Simulation summary

ZnO (space group P63mc) doped with 1.2×10²¹ cm⁻³ La (2.78% of the Zn sublattice), neutral dopants arranged periodically, fixed undoped r2SCAN cell, without spin-orbit interaction
functional: LAK on r2SCAN geometries
remark: not checked against measurements
energy shift of the top of the valence band on doping, with the cores of the host atoms lined up: -0.006 eV
valence-band-edge spectral weight after doping: 89 %
percentage contribution of lanthanum to the valence band maximum (VBM): 0.1 %
dopant-induced CB edge shift (host-core reference): 0.065 eV
Bloch spectral weight of the CB edge: 94 %
La-projected weight of the conduction-band edge: 1.1 %

SiGe (F-43m) with a substitutional carbon concentration of 1.5×10²¹ cm⁻³ (6.25% of the germanium sublattice), atomically ordered alloy, neutral dopants on a regular lattice, r2SCAN cell of the dopant-free crystal, SOC off
functional: DFT-r2SCAN
remark: not checked against measurements
energy shift of the top of the valence band on doping, with the cores of the host atoms lined up: -0.037 eV
valence-band-edge spectral weight after doping: 91 %
percentage contribution of carbon to the valence band maximum (VBM): 2.4 %
dopant-induced CB edge shift (host-core reference): -0.047 eV
Bloch spectral weight of the CB edge: 93 %
C-projected weight of the conduction-band edge: 1.9 %